First-principles data

- skutterudite iridium triphosphide (100), terminated by half a plane of P over P and Ir, from the bulk band edges: HSE06 ionization potential 4.85 eV
- monoclinic hafnium(IV) iodide (HfI$_{4}$) in #15, Hf$_{i}$ defect: r2SCAN+rVV10 with HSE06 band edges (+/0) CTL above the VBM 2.09 eV, (+/0) CTL below the CBM 0.77 eV, (0/-) CTL above the VBM 2.49 eV, (0/-) CTL below the CBM 0.38 eV
- hexagonal LiBaAs in #187, Ge$_{As}$ defect, Δμ at the growth limit of lowest defect ΔH$_{f}$: r2SCAN+rVV10 with HSE06 band edges defect formation energy at mid-gap 0.82 eV
- rhombohedral lanthanum aluminum oxide, Ar$_{i}$ diffusion, neutral charge state: HSE06 3D migration barrier 0.97 eV